DFT results

1. HfTa₂V₃C₆ (space group P4mm, no. 99): DFT-PBEsol lowest optical phonon frequency at Γ (imaginary shown as negative) 83.92 cm-1
2. bismuth disulfide (space group C2/m, no. 12): MACE-MPA-0+D3(BJ) (machine-learned potential) lowest optical phonon frequency at Γ (imaginary shown as negative) 26.25 cm-1
3. Zr₃SeTe₅ (space group P3m1, no. 156): rVV10 lowest optical phonon frequency at Γ (imaginary shown as negative) 20.75 cm-1
4. PbZn4Se2Te3 (space group R3m): PET-MAD-S 1.6+D3(BJ) (machine-learned potential) lowest optical phonon frequency at Γ (imaginary shown as negative) -42.58 cm-1
5. ZrSi2C3 (space group Imm2), +3% uniaxial strain along [010], other dimensions held: DFT-PBEsol lowest optical phonon frequency at Γ (imaginary shown as negative) 168.6 cm-1
6. Mo₃N (space group P6̄m2, no. 187): PET-MAD-S 1.6 (machine-learned potential) lowest optical phonon frequency at Γ (imaginary shown as negative) 37.52 cm-1
7. BaHfSb₂O₈ (space group C2/m, no. 12): DFT-r2SCAN lowest optical phonon frequency at Γ (imaginary shown as negative) -28.65 cm-1, mean high-frequency relative permittivity 3.324, long-wavelength refractive index n∞ averaged over polarisation directions 1.823
8. Pt₈Ag (space group I4/mmm, no. 139): DFT-PBEsol lowest optical phonon frequency at Γ (imaginary shown as negative) 98.43 cm-1
9. ZrSi₂Ge₃ (space group P3m1, no. 156): DFT-HSE06 lowest optical phonon frequency at Γ (imaginary shown as negative) -34.58 cm-1
10. InAl2As2Sb (space group Pm), on the lattice of GaAl2As2Sb: MACE-MPA-0 (machine-learned potential) lowest optical phonon frequency at Γ (imaginary shown as negative) 32.75 cm-1
11. Be₃MgSeTe₃ (space group R3m, no. 160), -0.8% uniaxial strain along [0001]: GFN1-xTB (tight binding) lowest optical phonon frequency at Γ (imaginary shown as negative) 49.37 cm-1
12. CaPdAl₆ (space group P4/mmm, no. 123), -2.4% biaxial strain in the (001) plane, other dimensions held: SG4 lowest optical phonon frequency at Γ (imaginary shown as negative) 117.9 cm-1